Simulation summary

Within vdW-DF-cx, the point defect V_Mg^0 in SrMg4Ge3 (strontium magnesium germanide) (No. 123) (pure-element reservoirs, 32-atom supercell) (remark: doubtful: it includes the strain energy of another functional's geometry) is found to have a formation energy of 1.1 eV.

Within DFT-LDA, the point defect V_Ga^0 (site 1 of 2) in Ga5AlAs6 (gallium aluminum arsenide) (No. 157) (pure-element reservoirs, 36-atom supercell) (remark: doubtful: it includes the strain energy of another functional's geometry) is found to have a formation energy of 3.5 eV.

Within DFT (r2SCAN), the point defect Al_Zn^0 in intermetallic Ca5Zn2Al (No. 69) (pure-element reservoirs, 32-atom supercell) is found to have a formation energy of 0.1 eV.

The point defect V_Pd^0 (site 4 of 4) in Pd4Te5S3 (No. 156) (pure-element reservoirs, 36-atom supercell) was studied in rVV10, where its formation energy equals 1.0 eV.

The point defect V_Nb^0 in SrTi2Nb2O6 (strontium titanium niobium oxide) (No. 123) (pure-element reservoirs, 33-atom supercell) was studied in SevenNet-0 (machine-learned potential), where its formation energy equals 1.0 eV.

The point defect V_Se^0 (site 4 of 4) in SnGe4SSe4 (No. 8) (pure-element reservoirs, 30-atom supercell) was studied in SevenNet-0 (machine-learned potential) (remark: doubtful: it relaxed to a cell whose proportions differ from the given one's by over 8%), where its formation energy equals 1.3 eV.

Within SOGGA, the point defect V_Si^0 in Nb4ZnSi (niobium zinc silicide) (No. 124) (pure-element reservoirs, 24-atom supercell) (remark: doubtful: it includes the strain energy of another functional's geometry) is found to have a formation energy of 4.3 eV.

The point defect V_Ga^0 in intermetallic Zr4AuGa (No. 124) (pure-element reservoirs, 24-atom supercell) was studied in DFT (r2SCAN), where its formation energy equals 2.8 eV.

Within DFT-LDA, the point defect Zn_Mg^0 (site 1 of 2) in MgZnSiO4 (No. 12) (pure-element reservoirs, 28-atom supercell) (remark: doubtful: it includes the strain energy of another functional's geometry) is found to have a formation energy of 3.0 eV.

Within DFT (PBEsol), the point defect V_Zn^0 in intermetallic CaAg8Zn4 (No. 12) (pure-element reservoirs, 26-atom supercell) is found to have a formation energy of 1.0 eV.

Within rev-vdW-DF2, the point defect Y_Pt^0 in intermetallic YRhPt (No. 74) (pure-element reservoirs, 36-atom supercell) (remark: doubtful: it includes the strain energy of another functional's geometry) is found to have a formation energy of 1.8 eV.

The point defect V_Mg^0 (site 1 of 3) in Mg3CdSn2O6 (magnesium cadmium tin oxide) (No. 6) (pure-element reservoirs, 24-atom supercell) was studied in r²SCAN+D3(BJ), where its formation energy equals 3.7 eV.